crystal	space group	functional	remark	formation energy [eV per atom]
W2NbSb	P4_2/mmc	hybrid DFT (HSE06)	doubtful: it includes the strain energy of another functional's geometry	0.14
MgZn2PBr3	Pm	PET-OMAD-S+D3(BJ) (machine-learned potential)	-	-0.90
PtPd3	P-6m2	MS0	-	0.01
ordered ZrS1.5Te0.5	Pm	optB88-vdW	-	-1.61
ordered In0.8Ga0.2As0.6Sb0.4	R3m	PET-OMAD-S (machine-learned potential)	-	-0.12
ScTiP2	P4/mmm	r2SCAN+SOC	-	-1.42
Ti3MoCN	Imm2	DFT (PBEsol)	-	-0.90
calcium pyroantimonate	P-1	DFT (PBEsol)	-	-2.04
NiAu2Si	I-4m2	DFT (r2SCAN)	-	0.15
ordered Sr3Sn0.5Ge0.5O	Fm-3m	MS-PBEl	-	-1.42
Ti3Pt2CoAl3	P-62m	DFT (r2SCAN)	-	-0.82
SnGe2C	R3m	vdW-DF-cx	-	0.47